Calculated properties

Within DFT (r2SCAN), an O atom (bonded to 3 In at 2.06 to 2.18 Å) in amorphous InGaZnO4 of low density (4.75 g/cm³) (defect-free, quenched sample 6) (remark: such values missed their lab check; a learned potential made the glass) is found to have a ¹⁷O quadrupole coupling constant (C_Q) of 2.95 MHz and an EFG tensor asymmetry of 0.71. Within PW6B95-D3(BJ)//ωB97X-D3(BJ), the homogeneous gas reaction in which BCl3 and AlH3 swap ligands to yield BHCl2 and AlH2Cl (remark: not checked against measurements) is found to have a molar reaction enthalpy Δ_rH at T = 298 K of -90.2 kJ/mol. Within DFT (r2SCAN), Sn on Si's site next to interstitial N in diamond cubic Si (space group Fd-3m) (charge +1, Cs symmetry) (remark: the structure may be metastable in r2SCAN) is found to have a mean bond length d_N–Si from the defect N to its 3 nearest Si atoms (64-atom host supercell, 1×1×1 k-mesh) of 1.737 Å and a total spin magnetic moment of 0 μ_B. Within r²SCAN+rVV10, an inhibitor layer of acetic acid (bound by AcOH + OH* → C2H3O2* + H2O) on amorphous HfO2 with 6.7 OH per nm² (1.19 nm² cell, 0.8 molecules per nm²) (remark: one patch of a glass that a learned potential made) is found to have a mean d(O-Hf) of the bonds to the surface of 2.18 Å, a mean charge of a molecule's largest adsorbed fragment from Bader analysis of -0.75 e and a Δμ per cell vs. the uninhibited surface (positive for positive end outward) of 0.02 e Å. HfRh3 (space group Pm-3m) (r2SCAN structure) was studied in LAK + Boltzmann transport with a constant mean free path (remark: not checked against measurements), where its transverse orbital magnetoresistance Δρ/ρ at Bλ = 100 T nm (averaged over three axes) equals 0.30 %, its transverse orbital magnetoresistance Δρ/ρ at Bλ = 1000 T nm (averaged over three axes) equals 17 %, its longitudinal orbital magnetoresistance Δρ/ρ at Bℓ = 100 T nm, averaged over three axes equals 0.12 % and its longitudinal orbital magnetoresistance Δρ/ρ at Bℓ = 1000 T nm, averaged over three axes equals 3.2 %. The etch step (*O)2SiF2 + HCl(g) → (*O)SiClF2 + *OH (HCl breaking the Si-O back bond; once the site has reacted with 1 HF) on α-cristobalite SiO2(101) with a surface fluorine density of 4.9 nm⁻² (1.63 nm² cell) was studied in transition-state theory on RPBE//r²SCAN+rVV10 (remark: r2SCAN+rVV10 missed its lab check on barriers), where its decadic logarithm of the barrier-crossing frequency per vacant site in s⁻¹ from the gas at 1 Torr and 25 °C equals -25.4, its decadic logarithm of the barrier-crossing frequency per vacant site in s⁻¹ from the gas at 1 Torr and 250 °C equals -13.5 and its decadic logarithm of the barrier-crossing frequency per vacant site in s⁻¹ from the gas at 1 Torr and 600 °C equals -7.1. Within RPBE, regular Al-O bonding site near the all-amorphous interface of ZrO2 on Al2O3 (1.0 Å into the amorphous Al2O3 from interface 1, total charge 0, reaction: Al-O + H2 → Al-H + H-O) (remark: one path at one site in one model; not checked against measurements) is found to have a forward activation energy of 0.48 eV, a reverse barrier of 0.31 eV and a reaction energy of 0.17 eV. a two-atom system of uncharged Kr and Au in free space (lowest electronic state found, relative to the separate atoms) was studied in scalar-relativistic LDA (remark: not checked against measurements), where its pair interaction energy at an interatomic distance of 0.35 Å equals 9677.2 eV, its pair interaction energy at an interatomic distance of 0.4 Å equals 6672.7 eV, its pair interaction energy at an interatomic distance of 0.45 Å equals 4701.2 eV, its pair interaction energy at an interatomic distance of 0.5 Å equals 3340.6 eV, its pair interaction energy at an interatomic distance of 0.6 Å equals 1780.0 eV and its pair interaction energy at an interatomic distance of 0.7 Å equals 1028.7 eV.